DFT results

## Mg2ScY in P4/mmm, No. 123
r2SCAN results
width of the energy range where the principal components of Re ε differ in sign: 0.00 eV
mean ε2 over 800–2500 nm (interband only, no Drude term): 21

## CuIrRhTi in F-43m, No. 216
r2SCAN results
plasma frequency ωp: 4.87 eV
rms Fermi velocity ⟨v_F²⟩^(1/2): 4.04 ×10⁵ m/s
figure of merit ρ0λ: 9.43 ×10⁻¹⁶ Ω m²

## CuGe2SiAs4 in Fmm2, No. 42
r2SCAN results
CIELAB lightness L*: 70
CIELAB a* (+ red, − green): -2
yellowness (b*): -3
C*: 4

## Ba2Ni7F18 in P-1
r²SCAN+U results
hole effective mass along a direction 11° from [110]: 9.3 m0
hole effective mass along a direction 18° from [1−10]: 24 m0
valence-band hole effective mass at an angle of 15° to c: 49 m0

## LaMoMnSi2 in I-4m2
r2SCAN results
cell volume per atom: 18.7 Å³ per atom

## Sc2NiIrIn4 in Amm2
r2SCAN results
computed band gap with SOC: 0.00 eV

## GaAuSe2 in Cc, No. 9
r²SCAN+rVV10 results
shortest Ga–Se distance: 2.41 angstrom
shortest Au–Se distance: 2.43 angstrom

## AlCu4Ca in Cmmm, No. 65
r2SCAN results
width of the energy range where the principal components of Re ε differ in sign: 0.00 eV
mean ε2 over 800–2500 nm (interband only, no Drude term): 24

## ordered Ba0.5Sr0.5AuIn in P-3m1, No. 164
r2SCAN results
average Bader charge of Ba: 1.29 e
average Bader charge of Sr: 1.39 e
average Bader charge of Au: -1.28 e
average Bader charge of In: -0.06 e

## Pt5GeP in P4/mmm, No. 123
r2SCAN results
DOS at the Fermi level (SOC included): 0.42 per eV per atom

## NbNd2KO6 in C2/m, No. 12
r2SCAN results
shortest Nb–O distance: 1.84 angstrom
shortest Nd–O distance: 2.32 angstrom
shortest K–O distance: 2.60 angstrom

## MnOHBr in P63mc, No. 186
r²SCAN+U+rVV10 results
formation energy per atom: -1.40 eV atom⁻¹

## PuBaKBr6 in P42nm, No. 102
r²SCAN+U results
average Bader charge of K: 0.86 e
average Bader charge of Ba: 1.60 e
average Bader charge of Pu: 1.98 e
average Bader charge of Br: -0.74 e

## Au2Pd3Sc in Cmmm, No. 65
r2SCAN results
average Bader volume per Sc atom: 9.8 Å^3
average Bader volume per Pd atom: 16.8 Å^3
average Bader volume per Au atom: 18.8 Å^3

## PtPdRhW in P4mm, No. 99
r2SCAN results
ε1 at 633 nm: -6.7
imaginary dielectric function ε2(633 nm): 28

## C6H4KN3O3S in P212121, No. 19
r²SCAN+rVV10 shifted to the HSE06 gap results
refractive index n along [100] at λ = 589 nm: 1.95
refractive index along the b axis at 589 nm: 1.66
nc(589 nm): 1.94